a (100) superlattice of anatase TiO2 and HfO2, 1 and 1 cation planes in turn, stress-free, space group P21/m, the ideal anatase cell's axes | DFT-LDA (remark: not checked against measurements) | cell length a: 3.869 Å | unit cell parameter b: 3.823 Å | cell length c: 9.981 Å | V/f.u.: 36.87 Å³ | maximum absolute deviation of the lattice angles α, β, γ from 90°: 2.5 degrees
B2 BeRh | DFT (PBEsol) | a-axis length: 2.753 Å; vs measured: a = 2.739 Å (CsCl type, X-ray diffraction)
Zn-Si co-doped h-BN-like AlN (8.33% Zn, 8.33% Si of cation sites), constrained to be planar, clamped to the wurtzite phase's (0001) plane at +2% biaxial strain, one quasi-random Al40Zn4Si4N48 cell | r2SCAN+rVV10 (remark: not checked against measurements) | a-axis lattice parameter: 3.163 Å | c-axis length: 4.348 Å
Pca2₁ ZrO$_2$ with La on 6.25% and Nb on 6.25% of the cation sites, stress-free, one quasi-random Zr28La2Nb2O64 cell | DFT-LDA (remark: not checked against measurements) | a-axis lattice parameter: 5.231 Å | b-axis lattice parameter: 5.052 Å | c-axis length: 5.064 Å
180° domain boundary on (11$\bar{2}$0) in wurtzite Al$_{0.917}$Y$_{0.083}$N, the armchair inversion boundary, one random arrangement of 240 sites | r2SCAN+rVV10 | a-axis length of the single-domain crystal: 3.161 Å | c-axis length of the single-domain crystal: 5.036 Å
Zn-Ti co-doped h-BN-like Al$_{0.67}$Sc$_{0.33}$N (4.17% Zn, 4.17% Ti of cation sites), constrained to be planar, stress-free, one quasi-random Al28Sc16Ti2Zn2N48 cell | r2SCAN+rVV10 (remark: not checked against measurements) | a-axis lattice parameter: 3.441 Å | c-axis length: 4.301 Å
calcium and silicon co-doped zinc blende AlN, 25 at.% Ca and 25 at.% Si on the cation sublattice, stress-free, one quasi-random Al24Ca12Si12N48 cell | r2SCAN+rVV10 (remark: not checked against measurements) | a-axis lattice parameter: 4.521 Å
anti-post-perovskite V$_3$PN | DFT (PBEsol) | a-axis length: 3.0738 Å | unit-cell parameter b: 9.5984 Å | unit cell dimension c: 7.3176 Å
gallium nitride (GaN) in P6$_3$mc, wurtzite structure, under a constant hydrostatic pressure of 8 GPa | RPBE | a-axis length: 3.197 Å | unit cell dimension c: 5.207 Å
magnesium and niobium co-doped zinc blende GaN, 16.7 at.% Mg and 8.33 at.% Nb on the cation sublattice, stress-free, one quasi-random Ga36Mg8Nb4N48 cell | DFT (PBEsol) (remark: not checked against measurements) | a-axis lattice parameter: 4.563 Å
Zn/Nb-substituted SrTiO$_3$ in the perovskite structure (1 Ti-site Zn and 2 Ti-site Nb per 8 f.u.), lowest arrangement found, stress-free, space group P1, pseudocubic axes a ≤ b ≤ c | r2SCAN+rVV10 (remark: not checked against measurements; functionals give different space groups) | cell length a: 3.915 Å | unit cell parameter b: 3.915 Å | cell length c: 3.972 Å | V/f.u.: 60.89 Å³ | mean angle subtended at a shared anion by adjacent octahedral cations: 170.1 degrees
random diamond-cubic Ge0.75Sn0.25 alloy | r2SCAN meta-GGA | a-axis lattice constant: 5.904 Å | ⟨d(Ge-Ge)⟩: 2.492 Å | average Ge-Sn bond length: 2.627 Å | ⟨d(Sn-Sn)⟩: 2.768 Å
Hf$_{0.5}$Zr$_{0.5}$O$_2$ (polar orthorhombic, Pca2_1) co-doped with Y on 6.25% and Ti on 3.12% of cation sites, with charge-compensating vacancies on 1.56% of the O sublattice, stress-free, one quasi-random Zr15Hf14Y2TiO63 cell | HSE06 hybrid DFT (remark: not checked against measurements) | a-axis lattice parameter: 5.255 Å | b-axis lattice parameter: 5.067 Å | c-axis length: 5.095 Å
zinc- and zirconium-codoped wurtzite AlN, with 25% and 25% of cation sites occupied, respectively, stress-free, one quasi-random Al24Zn12Zr12N48 cell | DFT (PBEsol) (remark: not checked against measurements) | a-axis lattice parameter: 3.291 Å | c-axis length: 5.044 Å
polar orthorhombic (Pca21) HfO2 with Pb on 9.38% of the cation sites and compensating vacancies on 4.69% of the O sites, stress-free, one quasi-random Hf29Pb3O61 cell | r2SCAN meta-GGA (remark: not checked against measurements) | a-axis lattice parameter: 5.304 Å | b-axis lattice parameter: 5.028 Å | c-axis length: 5.126 Å
Hf$_{0.5}$Zr$_{0.5}$O$_2$:Sr (Pca2₁, 6.25% cation-site substitution, 3.12% of O sites vacant for charge balance), (001) film at -2% biaxial strain, one quasi-random Hf15Zr15Sr2O62 cell | r2SCAN meta-GGA (remark: not checked against measurements) | a-axis lattice parameter: 5.184 Å | b-axis lattice parameter: 4.957 Å | c-axis length: 5.197 Å
anatase TiO2 with 4 interstitial H and 1 Ti vacancy in 8 formula units, lowest arrangement found, stress-free, space group P1, the ideal anatase cell's axes a ≤ b | DFT (PBEsol) (remark: not checked against measurements) | cell length a: 3.724 Å | unit cell parameter b: 3.804 Å | cell length c: 9.697 Å | V/f.u.: 34.33 Å³ | maximum absolute deviation of the lattice angles α, β, γ from 90°: 0.5 degrees
rutile cell of 8 TiO$_2$ formula units with 2 Ti replaced with Pb and 2 O atoms removed, lowest arrangement found, stress-free, space group Cm, the ideal rutile cell's axes a ≤ b | DFT-LDA (remark: not checked against measurements; the rutile cell is probably only metastable; the rutile cell is partly reconstructed) | cell length a: 4.591 Å | unit cell parameter b: 4.591 Å | cell length c: 3.004 Å | V/f.u.: 31.62 Å³ | maximum absolute deviation of the lattice angles α, β, γ from 90°: 2.9 degrees
layered hexagonal ZnO, held flat, clamped to the wurtzite phase's (0001) plane at -1% biaxial strain | r2SCAN+rVV10 (remark: not checked against measurements) | a-axis lattice parameter: 3.193 Å | c-axis length: 4.905 Å
zb-AlN:Lu with Lu on 33.3% of cation sites, stress-free, one quasi-random Al32Lu16N48 cell | r2SCAN+rVV10 (remark: not checked against measurements) | a-axis lattice parameter: 4.605 Å
ZrO$_2$:In (Pca2₁, 6.25% cation-site substitution, 1.56% of O sites vacant for charge balance), (111) film at -2% biaxial strain, one quasi-random Zr30In2O63 cell | r2SCAN meta-GGA (remark: not checked against measurements) | a-axis lattice parameter: 5.246 Å | b-axis lattice parameter: 5.047 Å | c-axis length: 5.084 Å
cerium-doped HfO$_2$ in the polar Pca2_1 phase, Ce on 6.25% of cation sites, (001) film at -2% biaxial strain, one quasi-random Hf30Ce2O64 cell | r2SCAN+rVV10 (remark: not checked against measurements) | a-axis lattice parameter: 5.147 Å | b-axis lattice parameter: 4.945 Å | c-axis length: 5.143 Å
rock salt-type Al$_{0.75}$Sc$_{0.25}$N:Ca,Zr (4.17% Ca, 4.17% Zr, relative to all cations), stress-free, one quasi-random Al32Sc12Zr2Ca2N48 cell | DFT (PBEsol) (remark: not checked against measurements) | a-axis lattice parameter: 4.234 Å
layered hexagonal (held flat) Al0.67Sc0.33N with Ca on 6.25% of the cation sites and compensating vacancies on 2.08% of the N sites, stress-free, one quasi-random Al29Sc16Ca3N47 cell | DFT-LDA (remark: not checked against measurements) | a-axis lattice parameter: 3.463 Å | c-axis length: 4.254 Å
layered hexagonal AlN alloyed with Gd (8.33% of the cation sublattice), flat layers imposed, clamped to the wurtzite phase's (0001) plane at +3% biaxial strain, one quasi-random Al44Gd4N48 cell | r2SCAN+rVV10 (remark: not checked against measurements) | a-axis lattice parameter: 3.264 Å | c-axis length: 4.390 Å
wurtzite-structure GaN with an overall cation-site Sc fraction of 25% and the dopants placed only in every other basal plane, stress-free, Ga36Sc12N48 cell | r2SCAN meta-GGA | a-axis lattice parameter: 3.270 Å | c-axis length: 5.231 Å
iridium (Ir) in Fm$\bar{3}$m, under a constant hydrostatic tension of 2 GPa | DFT (PBEsol) | a-axis length: 3.836 Å
gallium-doped wurtzite Al$_{0.67}$Sc$_{0.33}$N (16.7% of cation sites), (0001) film at -2% biaxial strain, one quasi-random Al24Sc16Ga8N48 cell | DFT-LDA (remark: not checked against measurements) | a-axis lattice parameter: 3.184 Å | c-axis length: 5.110 Å
HfO$_2$:Mg (Pca2₁, 3.12% cation-site substitution, 1.56% of O sites vacant for charge balance), (111) film at -3% biaxial strain, one quasi-random Hf31MgO63 cell | DFT (PBEsol) (remark: not checked against measurements) | a-axis lattice parameter: 5.154 Å | b-axis lattice parameter: 4.973 Å | c-axis length: 5.007 Å
rock-salt GaN doped with 4.17 at.% Er (cation basis), stress-free, one quasi-random Ga46Er2N48 cell | DFT (PBEsol) (remark: not checked against measurements) | a-axis lattice parameter: 4.253 Å
wurtzite Al0.67Sc0.33N with Si on 12.5% of the cation sites and compensating vacancies on 4.17% of the cation sites, stress-free, one quasi-random Al24Sc16Si6N48 cell | DFT (PBEsol) (remark: not checked against measurements) | a-axis lattice parameter: 3.249 Å | c-axis length: 4.974 Å
polar orthorhombic (Pca21) Hf$_{0.5}$Zr$_{0.5}$O$_2$, (111) film at 0% biaxial strain, one quasi-random Hf16Zr16O64 cell | DFT (PBEsol) (remark: not checked against measurements) | a-axis lattice parameter: 5.241 Å | b-axis lattice parameter: 5.035 Å | c-axis length: 5.056 Å